HSE06 predicts that a Sc_Si center in diamond cubic elemental silicon (charge 0, spin 1/2, about Cs symmetry, nucleus: Sc with 4 Si at 2.61 to 2.67 Å, part of the defect, 2.67 Å from the atom with the most spin) (remark: transition-metal guests' couplings missed their lab check; sensitive to the k-mesh; rough, as it's sensitive to the k-mesh) has a ⁴⁵Sc hyperfine tensor eigenvalue closest to zero of 11.2 MHz, an intermediate-magnitude principal value of the ⁴⁵Sc hyperfine tensor of 13.3 MHz, an eigenvalue of the hyperfine matrix A(⁴⁵Sc) with the largest absolute value of 85.5 MHz and a ⁴⁵Sc contact hyperfine coupling due to core spin polarization of -20.9 MHz.